Calculated properties

Within RPBE on rescaled r2SCAN geometries, Ar trapped at a vacancy of Ti in Ti2AlC (P63/mmc) (remark: not checked against measurements; the lone vacancy reconstructs, with one Al atom moved from its own site to a site of Ti) is found to have a log₁₀(N_vac/N_host) for a trapped Ar fraction of 0.5 at T = 100 °C of -50.7, a log₁₀(N_vac/N_host) for a trapped Ar fraction of 0.5 at T = 400 °C of -28.6 and a log₁₀(N_vac/N_host) for a trapped Ar fraction of 0.5 at T = 800 °C of -18.3.
Within LDA, polar orthorhombic (Pca21) Hf₀.₅Zr₀.₅O₂ with Ga on 12.5% of the cation sites and compensating vacancies on 3.12% of the O sites ((001) epitaxial film, biaxial strain of 0%, alloy modelled by one Hf₁₄Zr₁₄Ga₄O₆₂ SQS, spatially uniform switching by oxygen transit through the metal planes, via Pbcm) (remark: not checked against measurements; includes an atom's hop to another site) is found to have a polarisation switching barrier of 137.5 meV per formula unit, an energy of the polarization-reversed state with respect to the starting state, for a fixed dopant arrangement of 18.0 meV per formula unit and a Psp (half the switching charge along c) of 75.6 μC cm⁻².
A N dopant on an O site next to a Si dopant on an Al site (NO–SiAl) in corundum (alumina) (charge +1, spin 1/2, about C1 symmetry, nucleus: O with 4 Al at 1.85 to 2.02 Å, 2.69 Å from the atom with the most spin) was studied in r2SCAN on HSE06 geometries (remark: in a test radical the isotropic part was over 25% off the all-electron value), where its a_iso(¹⁷O) equals -11.9 MHz and its anisotropic part b of the ¹⁷O hyperfine interaction (A∥ = a_iso + 2b) equals -6.38 MHz.
a single Ag adatom on the Mg(0001) surface was studied in transition-state theory on PBEsol with r2SCAN+rVV10's prefactor (remark: the same calculation in r2SCAN+rVV10 missed its lab check on barriers; only a scale, as the barrier is under 3 kT), where its surface-diffusion hop rate per path, lowest-barrier direction, 25 °C equals 7.4e+11 s⁻¹, its surface-diffusion hop rate per path, lowest-barrier direction, 100 °C equals 8.3e+11 s⁻¹, its surface-diffusion hop rate per path, lowest-barrier direction, 250 °C equals 9.5e+11 s⁻¹ and its surface-diffusion hop rate per path, lowest-barrier direction, 400 °C equals 1e+12 s⁻¹.
A Sb dopant on a Hf site (SbHf) in ordered Hf₀.₅Zr₀.₅O₂ (Pc, no. 7) (polar orthorhombic phase, Hf and Zr in alternate (001) planes, charge 0, spin 1/2, about C1 symmetry, nucleus: O with 2 Zr at 2.16 to 2.27 Å, 1 Sb at 2.17 Å and 1 Hf at 2.25 Å, 2.17 Å from the atom with the most spin) was studied in HSE06 (remark: this charge is never the stable one), where its ¹⁷O HFC principal value Aii (lowest in magnitude) equals -60.8 MHz, its ¹⁷O principal hyperfine coupling constant (middle by magnitude) equals -61.1 MHz, its largest-magnitude principal value of the ¹⁷O hyperfine tensor equals -117 MHz and its core-polarization contribution to the ¹⁷O isotropic hyperfine coupling constant equals 14.9 MHz.
CH₃C(CH₂)CH₃(ads) on Mo₃Si(110) with Si termination and a precoverage of 14.8 Si/nm² (1.35 nm² surface supercell) was studied in r2SCAN+rVV10//rev-vdW-DF2 (remark: the same calculation in rev-vdW-DF2 missed its lab check on clean surfaces; the surface itself rearranges; the layer rearranges into a higher form than its reference, and a lower one may exist; an adsorbed state may be short-lived; the layer has a lower arrangement that the search missed), where its binding energy to the surface (negative if bound) equals -1.65 eV.
Within HSE06, an Al dopant on a Si site next to a C vacancy defect (AlSi–VC) in zincblende silicon carbide (energetically preferred configuration in each charge state) (remark: not checked against measurements) is found to have a ΔE^f (q = +1, EF = Ev, hydrostatic, ΔV/V0 = -1.5%) of 28 meV, a ΔE^f (q = +1, EF = Ev, hydrostatic, ΔV/V0 = +1.5%) of -38 meV, a strain-induced change in formation energy of the defect in charge state +1 with the Fermi level at the valence band maximum, most favourable orientation, (001) biaxial strain of -2% of 89 meV, a strain-induced change in formation energy of the defect in charge state +1 with the Fermi level at the valence band maximum, most favourable orientation, (001) biaxial strain of +2% of 42 meV, an E_form(ε = -1%) − E_form(ε = 0), uniaxial σ ∥ [110], q = +1, EF = EV, lowest-energy orientation of 70 meV and an E_form(ε = +1%) − E_form(ε = 0), uniaxial σ ∥ [110], q = +1, EF = EV, lowest-energy orientation of 8 meV.
Within transition-state theory on rev-vdW-DF2//r2SCAN+rVV10, the etch step (*N)2(*NH)SiF + HF(g) → (*N)2SiF2···*NH2 (HF adding across the Si-N back bond (to *NH); biaxially strained by +2%) on β-Si3N4(0001) with 6.0 NH2 and 6.0 NH per nm² (1.56 nm² cell) (remark: r2SCAN+rVV10 missed its lab check on barriers; a higher saddle may lie on the way) is found to have a log10 of the rate constant in s⁻¹ for reaction from the adsorbed state at 25 °C of -10.1, a log10 of the rate constant in s⁻¹ for reaction from the adsorbed state at 250 °C of -0.4 and a log10 of the rate constant in s⁻¹ for reaction from the adsorbed state at 600 °C of 4.7.
Within LAK on r2SCAN geometries, an H atom (neighbours Zn at 1.64 Å (which has 3 O), Zn at 1.73 Å (3 O); nearest O at 2.56 and 2.69 Å) at an O vacancy with one H 3.9 Å away (charge -1; as H on metal; the missing O was bonded to 1 In and 3 Zn; the metals nearest to the vacant site are In at 1.7 Å, Zn at 1.8 Å, In at 2.4 Å, In at 2.5 Å and Zn at 3.2 Å) in a-In-Zn-O (cation ratio In:Zn = 1:2) (remark: such values missed their lab check, which had only other elements; a learned potential made the glass; it may ionize in a larger cell; metals trap two of the electrons, and in HSE06 such forms are almost never as stable as charge +1; includes a lasting rearrangement of the glass; the sign means little, as η is near 1) is found to have a ²H quadrupolar coupling constant (C_Q) of 0.045 MHz and an asymmetry parameter of the nuclear quadrupole interaction of 0.92.
Within r2SCAN on HSE06 geometries, F on O's site next to a vacancy of O in ZrSiO4 (I41/amd) (charge -2, spin 1/2, about Cs symmetry, nucleus: O with 1 Si at 1.73 Å and 2 Zr at 2.10 to 2.23 Å, 3.89 Å from the atom with the most spin, mean of 2 alike) is found to have an oxygen-17 quadrupole coupling constant (QCC) of -2.75 MHz and a net spin within the atom's Voronoi cell of 0.011 electrons.
the Ge-Si hydrolysis step in acidic wet etching of SiGe (modeled by the Ge(SiH₃)₂(OH)-SiH₃ cluster) with aqueous H₃O⁺ (adduct-free direct pathway, 1 M etchant, 3 added explicit waters) was studied in ωB97M-V/C-PCM//B3LYP-D4 (remark: this method missed its lab check; the change with temperature is unreliable; probably too high, as the hydronium must stay beside the bond; ωB97M-V's barriers for Ge and SiGe are far above those from measured etch rates), where its log₁₀(k_TST/s⁻¹) per bond (80 °C, [etchant] = 1 M) equals -16.6 and its log₁₀(k_TST/s⁻¹) per bond (160 °C, [etchant] = 1 M) equals -12.9.
Mo on Al's site near the interface of amorphous Al2O3 on amorphous InGaZnO4 (0.6 Å into the amorphous Al2O3 from interface 2, at a site bonded to 4 O) was studied in r2SCAN (remark: one site in one model; one charge is only metastable; includes a wider rearrangement of the stack; not converged with the cell's size; the same calculation in HSE06 missed its lab check), where its +2/+1 trap level above the valence band edge of amorphous InGaZnO₄ equals 2.20 eV.
thermal ALD of NiAl on Al-terminated NiAl(100) from Ni(CO)4, then AlCl3, then H2 (doses: 10 Pa for 2 s then 100 Pa for 10 s then 100 Pa for 10 s, with 5 s purges) was studied in a mean-field microkinetic model on RPBE//rev-vdW-DF2 (worse than guessing on published processes) (remark: this model missed its lab check; growth from the precursor alone may be false; the model has no sink for the precursor's carbon, so any that stays limits growth; saturation is unsure, as dense layers rebuild the surface; no growth of NiAl, with solid C favoured; that may be false, as this functional puts deposition too far uphill; not yet steady), where its net number of Al atoms deposited per unit area per cycle at 100 °C equals 0.00 atoms/nm² and its net number of Ni atoms deposited per unit area per cycle at 100 °C equals 0.050 atoms/nm².
MoCl4 adsorbed on Si-terminated tetragonal MoSi2(112) precovered with 5.6 I per nm² (1.24 nm² cell) was studied in rev-vdW-DF2 (remark: this method missed its lab check on clean surfaces; the surface itself rearranges; the layer rearranges into a higher form than its reference, and a lower one may exist; it may split as it lands; the search may have missed a lower arrangement of the layer), where its adsorption energy relative to that on the clean surface (positive = destabilized) equals 2.00 eV.
The band of the O-H stretch of OH bonded to Hf (one mode per cell) at the reacting site before the step O-H* + SiCl4 → O-SiCl3* + HCl on hydroxylated monoclinic HfO₂(-111) slab carrying 2.3 bridging and 2.3 terminal OH groups per square nanometer (1.3 nm² supercell) was studied in PBEsol, where its average interatomic distance in the bonds that stretch equals 0.972 Å.
Within PBEsol on HSE06 geometries, C on N's site next to Y on Al's site in wurtzite AlN (P63mc) (charge 0, spin 1/2, about C3v symmetry, nucleus: Y with 4 N at 2.16 to 2.98 Å and 1 C at 2.22 Å, part of the defect, 2.22 Å from the atom with the most spin) (remark: the isotropic part lacks core polarization) is found to have a ⁸⁹Y Fermi contact coupling a_iso of -115 MHz and an anisotropic ⁸⁹Y hyperfine parameter b (A∥ = a + 2b) of -12.4 MHz.
the first intermediate in the wet etching of silicon nitride by HF₂⁻(aq), modeled as Si-N bond breaking in the SiF₃-NHSiF₃ cluster (3 further explicit waters, etchant at 1 mol/L, associative path; at this point: adduct) was studied in B3LYP-D4/C-PCM, where its internuclear distance of the scissile Si–N bond to the leaving group equals 1.736 Å, its new Si–O bond length equals 1.711 Å and its bond angle between the newly attached and departing groups equals 123 degrees.
An ordered monolayer of the thiol C8H18S (R-SH → RS* + H*, R = octyl, H* on a surface anion) on uncoated hexagonal La₂O₃ (0001) (2.99 × 10¹⁴ molecules/cm², 2 per cell) was studied in r2SCAN+rVV10 on rev-vdW-DF2 geometries (remark: this kind of calculation missed its lab check; such changes were mostly too negative; includes a rearrangement of the surface), where its change in work function after coating, taken as the vacuum-level step with band bending neglected equals -0.37 eV.
Zn_4 adsorbed on a 2D h-BN monolayer (adsorbed without reacting with the surface) was studied in r2SCAN+rVV10 (remark: this method missed its lab check), where its heaped or upright minus flat-lying energy difference equals -0.55 eV.
A Zn atom (bonded to 5 O at 1.91 to 2.49 Å) in amorphous phase of In-Ga-Zn-O with 3:1:1 cation stoichiometry (pristine structure from quench run 8) was studied in r2SCAN (remark: such values missed their lab check; a learned potential made the glass), where its ⁶⁷Zn quadrupolar coupling constant C_Q equals -18.4 MHz and its asymmetry parameter of the nuclear quadrupole interaction equals 0.68.
Within r2SCAN, a F dopant on an O site next to the H interstitial (F_O–Hᵢ) in quartz (silica) (P3₂21, no. 154) (spin-polarized, total moment 1 μB at charge state -1 and 0 μB at charge state -2) (remark: it has rearranged away from the named sites; one charge is never the lowest (negative U); the pair isn't bound at some charges; such values missed their lab check) is found to have an E(q = -1, Req of q = -2) − E(q = -1, Req of q = -1) of 1.72 eV and an E(q = -2, Req of q = -1) − E(q = -2, Req of q = -2) of 2.05 eV.
Within LAK ΔSCF on r2SCAN geometries, an In atom (with a share of the trapped electrons; neighbours O at 2.14, 2.22, 2.23 and 2.31 Å; nearest metal Ga at 2.74 Å; 2.18 Å from the defect) at an O vacancy (charge 0; the missing O was bonded to 1 In and 2 Ga; nearest metals Ga at 1.6 Å, Ga at 2.1 Å, In at 2.2 Å, Ga at 3.0 Å and Ga at 3.3 Å) in a-In-Ga-O (cation ratio In:Ga = 1:5) (remark: not checked against measurements; a learned potential made the glass) is found to have an In 3d core-level binding energy shift relative to the In average in the defect-free film of -0.23 eV.
Within rev-vdW-DF2, Ni-terminated δ-Ni₂Si(100) with Sc substituted for one Ni atom 4.4 Å below the surface (cell edges b₀ < a₀ < c₀) is found to have a perpendicular height of scandium measured from the outermost atoms of the clean surface of -4.17 Å, a distance of Sc from the ideal lattice position of 0.23 Å, a distance between Sc and the closest Ni atom of 2.58 Å, a distance between Sc and the closest Si atom of 2.62 Å, an AIM atomic charge q_Sc of 1.36 e and a maximum relaxation distance of any host atom of 0.44 Å.
Within PW6B95-D3(BJ)//ωB97X-D3(BJ), a ligand-exchange intermediate for Mo(CH₃)₃F₃(g) + Al(CH₃)₃(g) → Mo(CH₃)₄F₂(g) + Al(CH₃)₂F(g) (spin multiplicity 1, containing both the breaking and the forming bonds) (remark: not checked against measurements) is found to have a relative enthalpy at 298 K (vs. separated reactants) of -87.2 kJ/mol.
the reaction MoCp(CO)2(NO)* → Mo(CO)2(NO)* + (Cp)* on Mo(321) precovered with 10.8 NH per nm² (1.67 nm² surface supercell) was studied in harmonic transition-state theory on r2SCAN+rVV10//rev-vdW-DF2 (remark: the same calculation in rev-vdW-DF2 missed its lab check on clean surfaces' barriers; the barrier may be far too high, as the path may not begin at the reactant's lowest pose; only an estimate, as no saddle converged; may be too fast, as any rise to the separated fragments isn't counted), where its decadic logarithm of the reactive sticking coefficient at 300 °C in the absence of blocking by the layer equals -3.8.
solid Nd(C12H22NO2)3 (C12H22NO2 has SMILES CCC(C=C([O-])C(C)(C)C)=NCCOC) (molecular solid crystallizing in P-1, primitive cell containing 2 formula units) was studied in rev-vdW-DF2 (remark: this method missed its lab check on differences between like compounds; this functional's sublimation energies depend on the pseudopotentials), where its molar sublimation enthalpy Δ_subH_m(298 K) equals 184.9 kJ/mol.
Within RPBE ΔSCF on r2SCAN+rVV10 geometries, a C atom (bonded to 3 H and C) of intact adsorbed Pt(MeCp)Me3 on structurally distorted (100)-oriented cubic TaN with a bare surface (at a coverage of 0.65/nm²) (remark: not checked against measurements; the thin slab distorts; the surface is metastable, as it has a lower form; partly dissociated, with a bond stretched by over 18%; the slab is probably too thin, so it may be 0.4 eV off; the hole is probably overscreened in this small cell) is found to have a core-level C 1s binding-energy shift (relative to C bonded to 3 H and C in gaseous Pt(MeCp)Me3, after adding the adsorbate-free surface's work function) of -1.75 eV.
A top Co atom (originally bonded to 5 O) carrying 2 Cl and 2 py (the surface has 2 H on its O atoms; py = pyridine) on clean CoO(100) slab (surface unit cell of 1.42 nm²) was studied in r2SCAN+rVV10 (remark: a state may be metastable), where its atoms-in-molecules (AIM) Bader charge of Co equals 1.21 e, its total ligand charge by Bader partitioning equals -1.31 e, its outward displacement of the Co atom equals 2.20 Å, its length of the shortest bond between Co and a surface atom equals 1.93 Å and its no. of Co-surface bonds left equals 1.
A free-standing 1.4 nm thick (111) film of Ni (Fm-3m) (7 atomic layers, 300 K, current along [1-21]) was studied in RPBE on rescaled PBEsol geometries (remark: not checked against measurements), where its conductance per unit width in the ballistic limit (Fermi energy shifted by -0.2 eV) equals 26.5 G₀/nm, its conductance per unit width in the ballistic limit (Fermi energy shifted by -0.1 eV) equals 26.4 G₀/nm, its conductance per unit width in the ballistic limit (Fermi energy shifted by +0.1 eV) equals 28.0 G₀/nm and its conductance per unit width in the ballistic limit (Fermi energy shifted by +0.2 eV) equals 25.6 G₀/nm.
An O atom (bonded to 2 In, 1 Ga and 1 Zn at 1.85 to 2.39 Å) in amorphous In-Ga-Zn oxide (In:Ga:Zn = 1:2:1) (defect-free, quenched sample 5) was studied in r2SCAN (remark: such values missed their lab check; a learned potential made the glass), where its NQCC C_Q for ¹⁷O equals 4.00 MHz and its asymmetry parameter of the nuclear quadrupole interaction equals 0.76.
the gas-phase dissociation CoCp(C2Me2)(CO) → CoCp(CO) + MeC≡CMe (C2Me2: 2-butyne) was studied in r2SCAN-D4//ωB97X-D3(BJ) (remark: not checked against measurements), where its bond dissociation energy at 0 K equals 1.31 eV.
Within harmonic transition-state theory on r2SCAN+rVV10//rev-vdW-DF2, the elementary step CoH(PF₃)₄* → CoH(PF₃)₃* + PF₃* on CoSi(100) (Co/Si termination) precovered with 2.6 PF₃ per nm² (1.56 nm² surface supercell) (remark: the same calculation in rev-vdW-DF2 missed its lab check on clean surfaces' barriers; the energy of spin polarization is rev-vdW-DF2's; any barrier to entering the layer is left out; an earlier saddle may be higher; the slab's lower magnetic state isn't used; may be too fast, as any rise to the separated fragments isn't counted) is found to have a decadic logarithm of the reactive sticking coefficient at 300 °C in the absence of blocking by the layer of 0.0.